DFT results

At the HSE06 hybrid DFT level, Li3Y6Al2In [Immm] shows a calculated band-gap energy of 0.00 eV.
At the LDA (VWN) level, YPt<sub>2</sub>Ge<sub>2</sub> [I4/mmm, #139] shows a calculated band-gap energy of 0.00 eV.
At the r²SCAN+D3(BJ)-ATM+SOC level, Sc<sub>3</sub>CuIn<sub>3</sub>Si<sub>2</sub> [P-62m, #189] shows a calculated band-gap energy of 0.00 eV.
At the HSE06 hybrid DFT level, LiGaSSe [I2<sub>1</sub>2<sub>1</sub>2<sub>1</sub>, #24] shows a calculated band-gap energy of 3.68 eV.